First-principles data

According to r2SCAN+rVV10, sphalerite-type Zn0.67Mg0.33O with La occupying 8.33% of the cation sublattice and compensating vacancies occupying 4.17% of it (stress-free, one quasi-random Zn26Mg16La4O48 cell) has an effective coordination number around Mg of 4.0, a d_mean(Mg), bond length of 1.961 Å, an effective coordination number around Zn of 4.0, a d_mean(Zn), bond length of 1.974 Å, an effective coordination number around La of 4.6 and a d_mean(La), bond length of 2.366 Å.